Computed values

InGaZnO4 (amorphous, low density, 5.24 g/cm³), O atom (bonded to 3 In and 1 Zn; 3.63 Å from the defect) at an O vacancy (charge 0; the missing O was bonded to 2 Ga and 1 Zn; nearest metals Zn at 1.5 Å, Ga at 1.5 Å, Ga at 2.6 Å, In at 3.3 Å and In at 3.8 Å); DFT-r2SCAN (remark: such values missed their lab check; a learned potential made the glass; includes a lasting rearrangement of the glass); ¹⁷O quadrupolar coupling constant C_Q 3.63 MHz; asymmetry parameter η of the electric field gradient tensor 0.70
the reaction Ru(cymene)(tmm)* → Ru(cyclo[C(CH(CH3)2)CHCHC(CH2)CHCH])(tmm)* + H* on Ru(0001), cymene: p-cymene, tmm: trimethylenemethane; harmonic transition-state theory on rev-vdW-DF2 (remark: this method missed its lab check on barriers); log10 of the rate constant of the forward reaction in s⁻¹ at 200 °C 10.6; log10 of the rate constant of the forward reaction in s⁻¹ at 300 °C 11.1; log10 of the rate constant of the forward reaction in s⁻¹ at 400 °C 11.4; log10 of the reverse rate constant in s⁻¹ at 300 °C, per site at unit coverages -18.9; log10 of the reaction probability per incident gas molecule at 300 °C 0.0
silanol-terminated SiO2 (α-cristobalite, (101) face) with 4.9 single ≡Si–OH sites per nm², O atom (in Cl3H2Hf2O3; bonded to 2 Hf) of the adsorbed product of the step Hf-O-H* + HfCl4 → Hf-O-HfCl3* + HCl (earlier: HfCl4 binds at O-H and loses Cl as HCl, then H2O replaces the grafted group's Cl with OH, releasing HCl (three times)), coverage 0.61 per nm²; PBEsol ΔSCF on r2SCAN+rVV10 geometries (remark: not checked against measurements; the product may have lower forms); shift in O 1s core ionisation energy relative to oxygen attached to 2 H in H2O gas -3.39 eV
tantalum interstitial in amorphous Ta75Si25, relaxed from the largest voids, mean over sites; RPBE on r2SCAN geometries (remark: not checked against measurements; a learned potential made the glass); incorporation energy with respect to bulk Ta 1.43 eV
amorphous Ga-Zn oxide (Ga:Zn = 2:1), Ga atom (neighbours O at 1.89, 1.92, 1.94 and 2.03 Å; nearest metal Ga at 2.96 Å; 1.88 Å from the defect) with the most spin in its sphere at an O vacancy (charge +1; the missing O was bonded to 3 Ga; nearest metals Ga at 1.6 Å, Ga at 1.8 Å, Ga at 1.9 Å, Ga at 3.3 Å and Zn at 3.5 Å); HSE06 on r2SCAN geometries (remark: a learned potential made the glass; it may ionize in a larger cell; this form is never the stable one in HSE06); s-projected atomic spin population (PAW sphere) 0.076 electrons; on-site p spin magnetisation within the PAW radius 0.064 electrons; spin-up minus spin-down d occupation in the atom's PAW sphere 0.017 electrons
bare Si(100), with buckled dimers (p(2×2)), surface Si atom (bonded to 3 Si, and to N of the adsorbate; 0.5 Å below the adsorbate-free surface's top heavy atom) beside intact adsorbed NH3, coverage 0.85 per nm²; r2SCAN on r2SCAN+rVV10 geometries; initial-state Bader charge of Si (no core hole) 0.14 e; final-state partial charge on Si from Bader analysis, including the charge of the core hole -0.60 e
amorphous Si3N4 with 4.3 NH2 and 4.3 NH per nm², full inhibitor layer of dichlorodimethylsilane (bound by SiMe2Cl2 + H* → SiC2H6Cl* + HCl), 1.16 nm² cell, 2.6 molecules per nm²; optB88-vdW//r2SCAN+rVV10 (remark: r2SCAN+rVV10 missed its lab check on layers' densities and losses; one patch of a glass that a learned potential made; the slab has a lower form); average reaction energy per molecule -0.12 eV; reaction energy for re-adsorption of the most weakly bound molecule 0.04 eV
Al3Pd2 [P-3m1], stoichiometric crystal; RPBE + transition-state theory with r2SCAN vibrations (remark: the same calculation in r2SCAN missed its lab check on diffusion in compounds; a lower path may exist); Ea(Pd, ∥ c, 300 °C) for net transport, non-tracer 3.02 eV; base-10 logarithm of the net-transport diffusion coefficient of palladium along [001], as distinct from its tracer value, in cm²/s at 100 °C -40.6; base-10 logarithm of the net-transport diffusion coefficient of palladium along [001], as distinct from its tracer value, in cm²/s at 300 °C -26.4; base-10 logarithm of the net-transport diffusion coefficient of palladium along [001], as distinct from its tracer value, in cm²/s at 400 °C -22.4
reaction hfac* → CF3C(O)CC(CF3)O* + H* on Al-terminated θ-CuAl2(001), hfac: hexafluoroacetylacetonate; harmonic transition-state theory on rev-vdW-DF2 (remark: this method missed its lab check on barriers; the saddle has no imaginary mode on a rigid slab; the surface itself rearranges; a much lower path may exist); log10 of the reverse rate constant in s⁻¹ at 300 °C, per site at unit coverages 2.2
Rh [Fm-3m], unsupported 1.76-nm-thick nanosheet with (111) faces, made, 8 atomic layers, with 8 O atoms/nm² adsorbed in an ordered layer on the top face, 300 K, current along [10-1]; RPBE on rescaled r2SCAN geometries (remark: not checked against measurements; functionals differ widely on its moments); ballistic conductance per unit width for a Fermi level shift of -0.2 eV 36.8 G₀/nm; ballistic conductance per unit width for a Fermi level shift of -0.1 eV 35.3 G₀/nm; ballistic conductance per unit width for a Fermi level shift of +0.1 eV 33.0 G₀/nm; ballistic conductance per unit width for a Fermi level shift of +0.2 eV 32.0 G₀/nm
clean (111) facet of Pt, reaction Mo(CO)6 → Mo(CO)5* + CO*, 1.07 nm² cell, gas at 10 Pa; transition-state theory on r2SCAN+rVV10 (remark: this method missed its lab check on sticking probabilities; a lower, reacted state exists; its electronic state is in doubt); Arrhenius parameter Ea for the rate constant from the adsorbed state at 250 °C 0.07 eV; base-10 logarithm of the Arrhenius A factor for reaction from the adsorbed precursor state in s⁻¹ at 250 °C 12.8; log10 of the forward rate constant from the adsorbed state (s⁻¹) at 250 °C 12.1; log10 kr (reverse reaction, kr in s⁻¹) at 250 °C 2.0; log10 of the fraction of impinging molecules that react at 250 °C 0.0
P-doped silica glass (PSG, atomic P/Si = 1/8, Si32P4O74 supercell), one NH3 molecule, at one cell's bottleneck, in a ring of 7 Si, 2 P and 9 O atoms, centred 2.32 Å from the nearest atom of the undisturbed glass, closest contact H to O 2.05 Å, at the transition state; r2SCAN+rVV10 (remark: the glass is a bond-switching model); 7th largest harmonic wavenumber of the guest species with the host immobilized 430 cm⁻¹; 8th largest harmonic wavenumber of the guest species with the host immobilized 420 cm⁻¹; 9th largest harmonic wavenumber of the guest species with the host immobilized 330 cm⁻¹; 10th largest harmonic wavenumber of the guest species with the host immobilized 260 cm⁻¹; 11th largest harmonic wavenumber of the guest species with the host immobilized 200 cm⁻¹
lone Au ad-atom on Mo(110); DFT-PBEsol (remark: the same calculation in r2SCAN+rVV10 missed its lab check on barriers); lowest hopping diffusion barrier 0.236 eV
H-terminated Ge(111), reaction SnCl4(g) + H* → SnCl3* + HCl(g) (exchange with a surface group; the two bonds swap partners) at a surface Ge atom, 1.25 nm² cell; rev-vdW-DF2//r2SCAN+rVV10 (remark: not checked against measurements; a lower path may exist); activation barrier relative to the adsorbed state 1.33 eV; ΔE‡ measured from the infinitely separated reactants 1.00 eV; activation energy of the reverse reaction starting from the adsorbed products 1.80 eV; overall barrier height, largest energy difference between any state and a later, higher one, counting desorption 1.33 eV
added hydrogen atom in amorphous Cu50Zr50, in one cell, at the highest saddle of the easiest endless path, with nearby atoms Cu 1.72, Zr 2.03, Zr 2.05, Zr 2.53 Å away; DFT-r2SCAN (remark: a learned potential made the glass); imaginary vibrational frequency of H in the fixed host (lowest of three modes) 540 cm⁻¹; frozen-host H vibrational frequency ν2 (second of three in ascending order) 844 cm⁻¹; vibration frequency of the stiffest of the three hydrogen modes in a static host 1541 cm⁻¹
(2×1) phase of Cl-covered Ge(001), reaction H2(g) + Cl* → H* + HCl(g) (exchange with a surface group; the two bonds swap partners) at a surface Sn atom next to Ge, 2.56 nm² cell; transition-state theory on rev-vdW-DF2//r2SCAN+rVV10 (remark: not checked against measurements); log₁₀ of the rate of crossing the barrier from the gas, per free site, in s⁻¹, at p = 1 Torr and T = 300 °C -9.5; log₁₀ of the rate of crossing the barrier from the gas, per free site, in s⁻¹, at p = 1 Torr and T = 400 °C -7.5; log₁₀ of the rate of crossing the barrier from the gas, per free site, in s⁻¹, at p = 1 Torr and T = 500 °C -6.0